{"formula": "sinoite (disilicon dinitride oxide)", "case": "O on the N site, charge -2, spin 1/2, about C1 symmetry, nucleus: O with 3 Si at 1.75 to 1.88 Å, part of the defect, 1.78 Å from the atom with the most spin", "xc": "HSE", "remark": "this charge is never the stable one", "PAW-sphere p spin population of the atom [electrons]": 0.042}
{"formula": "one phosphorus atom incorporated in delta-phase Ni2Si at the silicon lattice site 3.1 Å below the (100) surface terminated by nickel", "case": "axis convention b < a < c", "xc": "rev-vdW-DF2", "remark": "this method missed its lab check on pure metals", "impurity segregation energy, E(this site) − E(same site type 3.5 Å deep) [eV]": -0.07}
{"formula": "silicon", "case": "interstitial Si, charge -1, spin 1/2, about C2v symmetry, nucleus: Si with 4 Si at 2.34 to 2.35 Å, 3.98 Å from the atom with the most spin, mean of 4 alike", "xc": "PBEsol on HSE06 geometries", "remark": "probably depends on the cell's size; sensitive to the k-mesh", "Voronoi spin population of the atom [electrons]": 0.009}
{"formula": "Al6Re", "sg": "Cmcm", "case": "N interstitial defect", "xc": "RPBE + defect scattering theory", "remark": "not checked against measurements; only the initial slope, as a whole at.% may add far less", "Δρ0,avg/c in the dilute limit [μΩ cm per at.%]": 46.1}
{"formula": "the gas-phase reaction BiH2(OtBu) → BiH + tBuOH", "xc": "PBE0-D3(BJ)", "remark": "not checked against measurements; spin-orbit coupling is treated only roughly", "heat of reaction at 298 K (ΔH, negative if exothermic) [kJ/mol]": -4.2, "ΔS of reaction at T = 298 K and p = 1 bar [J/(mol K)]": 137}
{"formula": "cubic SiC (3C, F-43m) with 3.7% of the silicon atoms replaced by bismuth (1.8×10²¹ cm⁻³)", "case": "neutral dopants in a periodic supercell, undoped r2SCAN lattice parameters, without SOC", "xc": "r²SCAN", "remark": "not checked against measurements", "Fermi level position above the conduction band edge of the undoped host in the rigid-band approximation (RBA) at the same electron count [eV]": 0.711, "N(EF) of the undoped host with rigid bands filled to the same electron concentration [per eV per cm³]": 4.3e+21}
{"formula": "the reaction Mo(CH2CHCH2)4(g) + 2 chd(g) → Mo(s) + 2 C6H6(g) + 4 CH3CHCH2(g)", "case": "chd: 1,3-cyclohexadiene", "xc": "optB88-vdW//rev-vdW-DF2", "remark": "this method missed its lab check, putting depositions too far uphill", "reaction energy without zero-point or thermal corrections [eV]": -2.48, "reaction free energy ΔG(T = 200 °C, pi = 1 bar for each gas) [eV]": -5.41, "reaction free energy ΔG(T = 300 °C, pi = 1 bar for each gas) [eV]": -5.99, "reaction free energy ΔG(T = 400 °C, pi = 1 bar for each gas) [eV]": -6.55}
{"formula": "electron-induced dipolar dissociation of gaseous TeO2Br2 into Br⁻ and rearranged TeO2Br⁺", "xc": "ωB97M-V//ωB97X-D3(BJ)", "remark": "not checked against measurements", "reaction threshold energy from thermochemistry at 0 K [eV]": 7.73}
{"formula": "C54 TiSi2(001) roughened by a compact island of about half a monolayer of its own atoms", "case": "157 Å² surface cell, with a the shortest axis and c the longest", "xc": "r²SCAN", "remark": "not checked against measurements; the bare face reconstructs in this cell", "k∥-conserving fraction of electron reflection": 0.33, "fraction of electrons reflected into a different band": 0.54}
{"formula": "Mo_i in amorphous Si2N2O", "case": "lowest-energy site per supercell, averaged over supercells", "xc": "DD-PBE0 on r2SCAN geometries", "remark": "not checked against measurements; a learned potential made the glass; the guest binds to a flaw of the glass in some cells", "ε(3+/2+) − Ev [eV]": 0.80, "ε(2+/+) − Ev [eV]": 2.06, "ε(+/0) − Ev [eV]": 2.66}
{"formula": "gaseous SnMe3Cl", "case": "name: chlorotrimethyltin", "xc": "B2GP-PLYP-D3(BJ)//ωB97X-D3(BJ)", "remark": "not checked against measurements", "vertical ionization energy [eV]": 9.90, "adiabatic ionization energy [eV]": 9.10, "EA_ad [eV]": 0.12, "anion vertical electron detachment energy (VEDE) [eV]": 1.86}
{"formula": "indium phosphide", "case": "Cu atom occupying an In lattice site, ground-state configuration in each charge state", "xc": "HSE", "ΔV_rel (q = -1, EF = EV) [Å³]": -16.5, "V_rel (q = -1, EF = CBM) [Å³]": -30.7, "(dE_f/dε_∥)_min over orientations, (001) biaxial strain, tension positive, q = -1, EF = E_VBM [meV/%]": 9, "biaxial strain coefficient of the defect formation energy ((001) plane, tensile positive), highest value over all orientations, charge state -1, Fermi energy at the valence-band edge [meV/%]": 95, "dE_f/dε for uniaxial stress ∥ [110] (ε > 0 in tension, q = -1, EF = E_VBM, min. over orientations) [meV/%]": 4, "max. dE_f/dε over orientations (uniaxial stress ∥ [110], tensile ε > 0, q = -1, EF = E_VBM) [meV/%]": 47}
{"formula": "amorphous In-Ga-Zn oxide (In:Ga:Zn = 5:1:3)", "case": "In atom (neighbours O at 2.06, 2.11, 2.13, 2.14 and 2.33 Å; nearest metal In at 3.16 Å; 5.13 Å from the defect) at an O vacancy (charge +1; the missing O was bonded to 1 Ga and 2 Zn; nearest metals Ga at 1.8 Å, Zn at 2.0 Å, Zn at 2.2 Å, In at 2.9 Å and Ga at 3.4 Å)", "xc": "r²SCAN", "remark": "not checked against measurements; a learned potential made the glass; this method's Ga and In couplings were 30 to 70% too small in two measured radicals; the isotropic part lacks core polarization; this form is never the stable one in HSE06", "¹¹⁵In Fermi contact hyperfine coupling [MHz]": 54.1, "smallest-magnitude principal value of the ¹¹⁵In hyperfine tensor [MHz]": 52.1, "¹¹⁵In hyperfine coupling tensor principal component (intermediate in magnitude) [MHz]": 52.6, "principal ¹¹⁵In hyperfine coupling constant of greatest magnitude [MHz]": 57.5}
{"formula": "an isolated pair of neutral N and Ge atoms", "case": "lowest electronic state found, spin-unrestricted", "xc": "scalar-relativistic r2SCAN", "number of unpaired electrons (nα − nβ) at r = 0.9 Å": 1, "number of unpaired electrons (nα − nβ) at r = 1 Å": 1, "number of unpaired electrons (nα − nβ) at r = 1.1 Å": 1, "number of unpaired electrons (nα − nβ) at r = 1.2 Å": 1, "number of unpaired electrons (nα − nβ) at r = 1.3 Å": 1, "number of unpaired electrons (nα − nβ) at r = 1.4 Å": 1}
{"formula": "formation of TiCpCl2* + AlH2Cl* from TiCpCl3* + AlH2* on the Al-terminated Al3Ti(110) slab", "xc": "optB88-vdW//rev-vdW-DF2", "remark": "the same calculation in rev-vdW-DF2 missed its lab check; only an estimate, as no saddle converged", "transition-state energy relative to the separately adsorbed reactants [eV]": 0.43}
{"formula": "the gas-phase reaction Ru(EtCp)(dmpd) + H2 → Ru(EtCp)H + Hdmpd", "case": "dmpd: 2,4-dimethylpentadienyl", "xc": "PBE0-D3(BJ)", "remark": "not checked against measurements", "heat of reaction at 298 K (ΔH, negative if exothermic) [kJ/mol]": 274.0, "ΔS of reaction at T = 298 K and p = 1 bar [J/(mol K)]": 119}
{"formula": "elementary step SiFI2* → SiFI* + I* on the Si-terminated (011) surface of PtSi (axes b < a < c)", "xc": "optB88-vdW//rev-vdW-DF2", "remark": "the same calculation in rev-vdW-DF2 missed its lab check; the saddle has no imaginary mode on a rigid slab", "activation energy (Ea) relative to the adsorbed reactant state [eV]": 0.09}
{"formula": "one Kr atom on free-standing graphene with a ten-atom hole (two fused rings) whose 8 rim atoms each carry one H", "xc": "rev-vdW-DF2 on r2SCAN+rVV10 geometries", "remark": "r2SCAN+rVV10 missed its lab check on the few such cases measured; partly strain, at r2SCAN+rVV10's lattice constant", "energy at the top of the permeation barrier, measured from the gas-phase level [eV]": 0.34, "energy barrier Eb for crossing the membrane from the physisorption well [eV]": 0.47}
{"formula": "gas-phase reaction MoCl5 + SiH(OSiH3)3 → Mo(Si(OSiH3)3)Cl4 + HCl", "case": "second reactant: a molecular model of a hydride; surface modeled: silica", "xc": "transition-state theory with Eckart tunneling on ωB97M-V//ωB97X-D3(BJ)", "remark": "not checked against measurements; another of the model's groups binds in the highest saddle, which may lie too low", "log10 of the high-pressure-limit rate constant (cm³ molecule⁻¹ s⁻¹) at 100 °C": -24.9, "log10 of the high-pressure-limit rate constant (cm³ molecule⁻¹ s⁻¹) at 200 °C": -23.1, "log10 of the high-pressure-limit rate constant (cm³ molecule⁻¹ s⁻¹) at 300 °C": -21.8, "log10 of the high-pressure-limit rate constant (cm³ molecule⁻¹ s⁻¹) at 400 °C": -20.9}
{"formula": "gas-phase negative ion formation via e⁻ + IrF3Cl → IrF2Cl⁻ + F", "xc": "ωB97M-V//ωB97X-D3(BJ)", "remark": "not checked against measurements; a ground state's spin is unsure", "reaction threshold energy from thermochemistry at 0 K [eV]": 0.17}
{"formula": "clean W(110) surface", "case": "surface W atom (bonded to H and 10 W, and to C of the adsorbate; level with the adsorbate-free surface's top heavy atom; one of 2 alike) beside reacted ZnEt2 (split into C2H5Zn (on W) and C2H5 (on W)), adsorbate coverage of 0.88 per nm²", "xc": "PBEsol ΔSCF on r2SCAN+rVV10 geometries", "remark": "its lab check passed, but had no case like this; other products may be lower", "W 4f7/2 binding energy (referenced to the Fermi level, calibrated to one measured line) [eV]": 31.24, "W 4f7/2 relative binding energy (substrate line set to zero) [eV]": -0.15}
{"formula": "the gas-phase dissociative ionization e⁻ + PH2(NHMe) → PH(NHMe)⁺ + H + 2 e⁻", "xc": "CCSD(T)//ωB97X-D3(BJ)", "remark": "not checked against measurements", "reaction threshold energy from thermochemistry at 0 K [eV]": 10.11}
{"formula": "amorphous mixed oxide of indium, gallium and zinc in the atomic proportions 5:1:6", "case": "In atom (neighbours O at 2.11, 2.14, 2.16, 2.20, 2.26 and 2.28 Å; nearest metal Zn at 2.90 Å; 5.02 Å from the defect) at an O vacancy (charge +1; the missing O was bonded to 1 In, 1 Ga and 1 Zn; nearest metals Zn at 1.7 Å, Ga at 1.9 Å, In at 2.7 Å, Zn at 3.3 Å and Zn at 3.3 Å)", "xc": "r²SCAN", "remark": "not checked against measurements; a learned potential made the glass; it may ionize in a larger cell; this method's Ga and In couplings were 30 to 70% too small in two measured radicals; the isotropic part lacks core polarization; this form is never the stable one in HSE06", "¹¹⁵In Fermi contact hyperfine coupling [MHz]": 91.9, "smallest-magnitude principal value of the ¹¹⁵In hyperfine tensor [MHz]": 87.8, "¹¹⁵In hyperfine coupling tensor principal component (intermediate in magnitude) [MHz]": 88.2, "principal ¹¹⁵In hyperfine coupling constant of greatest magnitude [MHz]": 99.7}
{"formula": "Pca2₁ Hf0.5Zr0.5O2 with 12.5% Sb on cation sites, compensated by vacancies on 3.12% of O sites", "case": "no applied stress, random alloy modelled by one Hf14Zr14Sb4O62 SQS, single-domain, axis convention: 1 the longest axis, 3 parallel to P on the fluorite-referenced branch", "xc": "r2SCAN+rVV10", "remark": "not checked against measurements; uncertain, as one strain is very soft", "d31 [pm/V]": -5.6, "d32 [pm/V]": -2.4, "d15 [pm/V]": -15.2, "d24 [pm/V]": 9.2}
{"formula": "amorphous mixed oxide of indium, gallium and zinc in the atomic proportions 3:1:2", "case": "O atom (neighbours Ga at 1.85 Å (which has 4 O), Zn at 1.94 Å (4 O), In at 2.06 Å (5 O)), defect-free, melt-quenched sample 3", "xc": "HSE06 ΔSCF on r2SCAN geometries", "remark": "not checked against measurements; a learned potential made the glass", "XPS chemical shift ΔEb of the O 1s level relative to its mean in the defect-free film [eV]": 0.46}
{"formula": "Hf(NEtMe)4 adsorbed on bare Ru(0001)", "case": "undissociated, 0.63 molecules/nm²", "xc": "r2SCAN+rVV10", "slab deformation energy [eV]": 0.56, "adsorbate preparation energy [eV]": 1.68, "interaction energy of the strained adsorbate and surface in the distortion/interaction analysis [eV]": -6.26, "E_ads,nl (nonlocal dispersion part of the adsorption energy) [eV]": -1.76}
{"formula": "aluminum nitride", "case": "C atom occupying a N lattice site, net magnetization 0 μB (q = +3), 1 μB (q = +2)", "xc": "HISS", "remark": "one charge is never the lowest (negative U); a lower electronic state was found; the spin is unsure; such barriers missed their lab check, and real ones can be far lower", "classical hole capture barrier at charge +2 from the configuration coordinate diagram [eV]": 0.07, "Eb (Marcus), hole capture, q = +2 [eV]": 0.06}
{"formula": "GaRhY", "sg": "Pnma", "case": "r²SCAN geometry, b < a < c setting", "xc": "LAK + Boltzmann transport with a constant mean free path", "remark": "not checked against measurements", "three-axis-averaged transverse orbital Δρ/ρ(0) at Bℓ = 100 T nm (ℓ the mean free path) [%]": 3.2, "three-axis-averaged transverse orbital Δρ/ρ(0) at Bℓ = 1000 T nm (ℓ the mean free path) [%]": 59, "longitudinal orbital magnetoresistance Δρ/ρ at Bℓ = 100 T nm, averaged over three axes [%]": 1.7, "longitudinal orbital magnetoresistance Δρ/ρ at Bℓ = 1000 T nm, averaged over three axes [%]": 28}
{"formula": "Ir(111)-(2×2)-O (θ = 1/4, fcc sites)", "case": "C atom (bonded to 2 H and 2 C; one of 2 alike) of intact adsorbed (1,3-cyclohexadiene)(methylcyclopentadienyl)iridium, adsorbate coverage of 0.98 per nm²", "xc": "r2SCAN ΔSCF on r2SCAN+rVV10 geometries", "remark": "not checked against measurements", "initial-state part of the C 1s shift (relative to C bonded to 2 H and 2 C in gaseous Ir(MeCp)(chd), after adding the adsorbate-free surface's work function) [eV]": 1.84}
{"formula": "sublimation 1/2 Ga2(C6H14N3)2(Et)4(s) → GaC10H24N3(g)", "case": "P-1 phase, molecular solid, 1 formula unit in each primitive cell", "xc": "r2SCAN-D4//rev-vdW-DF2", "remark": "the same calculation in rev-vdW-DF2 missed its lab check on differences between like compounds", "static sublimation energy without vibrational contributions [kJ/mol]": 183.7, "ΔH_subl at 298 K (est., static energy less 2RT) [kJ/mol]": 178.7}
{"formula": "CCHCHCCHCO(a) → CHCCHCHC(a) + CO(a) on the rhodium (211) surface", "xc": "harmonic transition-state theory on rev-vdW-DF2", "remark": "this method missed its lab check on barriers", "log₁₀ of the forward rate constant kf (s⁻¹) at 200 °C": 7.8, "log₁₀ of the forward rate constant kf (s⁻¹) at 300 °C": 8.9, "log₁₀ of the forward rate constant kf (s⁻¹) at 400 °C": 9.6, "log10 of the site-normalized backward rate constant in s⁻¹ at unit coverages, 300 °C": 0.5}
{"formula": "ScNi2In", "sg": "Fm-3m", "xc": "RPBE", "remark": "not checked against measurements", "ρλ at constant λ [×10⁻¹⁶ Ω m²]": 9.49}